At the r2SCAN level, the (110) surface of two-layer pseudowollastonite (CaSiO3) [C2/c] (ending in half a plane of CaO2 over O, CaSiO, O, O, CaSi and 2 O) shows an occupied surface-state energy relative to the VBM of 0.76 eV, a depth of empty surface states below the conduction band minimum of 0.57 eV and a mean tensile surface stress (τ_11 + τ_22)/2 of 0.1 N/m.
At the HSE06 level, Mg on Zr's site next to interstitial F in monoclinic ZrO2 [P21/c] (remark: Mg_Zr–F_i(-1) can rearrange into a lower defect; Mg_Zr–F_i can rearrange into a lower defect) shows a net magnetic moment of the defect with charge -1 of 0 Bohr magnetons.
At the HSE06 level, P on In's site next to S on P's site in zinc-blende InP [F-43m] (remark: shallow levels aren't counted) shows a q (only stable state) of 1 e.
According to r²SCAN with HSE06 band edges, a N antisite on the Ge site in Ge2 N2 O1 [No. 36] (in equilibrium with the phases into which the crystal would decompose) has a formation energy E_f of the defect with charge +1 for a Fermi level at the top of the valence band of 5.72 eV, a formation energy E_f of the defect with charge 0 for a Fermi level at the top of the valence band of 8.04 eV, a formation energy E_f of the defect with charge -1 for a Fermi level at the top of the valence band of 10.47 eV, a formation energy E_f of the defect with charge -2 for a Fermi level at the top of the valence band of 14.28 eV and a formation energy E_f of the defect with charge -3 for a Fermi level at the top of the valence band of 19.10 eV.
At the r²SCAN+rVV10 level, Ag1 Bi1 O2 [No. 11] shows a monolayer EA of 2.64 eV, a vertical distance between the top and bottom atoms of a layer of 3.58 Å, an interlayer d-spacing of the bulk of 6.02 Å and a closest atomic contact between neighboring layers of 2.75 Å.
According to r²SCAN with HSE06 band edges, a vacant Be site in As1 Be1 P1 Si1 [No. 9] (in the growth that favours it most) (remark: further charges may be stable) has a formation energy E_f of the defect with charge +2 for a Fermi level at the top of the valence band of 2.42 eV, a formation energy E_f of the defect with charge +1 for a Fermi level at the top of the valence band of 2.85 eV, a formation energy E_f of the defect with charge 0 for a Fermi level at the top of the valence band of 2.94 eV, a formation energy E_f of the defect with charge -1 for a Fermi level at the top of the valence band of 3.21 eV and a formation energy E_f of the defect with charge -2 for a Fermi level at the top of the valence band of 3.96 eV.
According to DD-RSH-CAM, O vacancy in Mg6SnO8 [Fm-3m] (site 24e at 0.24 0 0) (remark: further charges may be stable; The perfect crystal gains by a distortion that a defect or a carrier set off in another calculation, so it is probably unstable at 0 K, and these numbers are for the undistorted form) has an ε(+2/+1) − E_v of 3.55 eV, an E_c − ε(+2/+1) of 3.96 eV, an ε(+1/0) − E_v of 4.16 eV and an E_c − ε(+1/0) of 3.35 eV.
At the r2SCAN level, Cu1 I2 O6(100) surface [No. 4] (terminated by O over O and O, from the bulk band edges) shows an E_vac − E_VBM of 7.0 eV.
At the r2SCAN level, Ir2 Mg1 Ta1 [No. 139] shows a Mg–Ir nearest-neighbor distance of 2.73 Å and a Ta–Ir nearest-neighbor distance of 2.73 Å.
According to r²SCAN with HSE06 band edges, Mg on Cu's site in NaCuZrS3 [Cmcm] (in the growth that favours it most) (remark: further charges may be stable) has a formation energy E_f of the defect with charge +1 for a Fermi level at the top of the valence band of 0.16 eV and a formation energy E_f of the defect with charge 0 for a Fermi level at the top of the valence band of 1.47 eV.
At the r²SCAN with HSE06 band edges level, Y-site Mg in In3 S6 Y1 [No. 11] shows a free-to-bound emission linewidth at 300 K (electron capture in charge state 0) of 0.44 eV.
At the r²SCAN with HSE06 band edges level, Be-site Li in Al1 Be1 La3 S7 [No. 173] (in the growth that favours it most) shows a formation energy E_f of the defect with charge +1 for a Fermi level at the top of the valence band of 0.96 eV, a formation energy E_f of the defect with charge 0 for a Fermi level at the top of the valence band of 1.48 eV and a formation energy E_f of the defect with charge -1 for a Fermi level at the top of the valence band of 2.04 eV.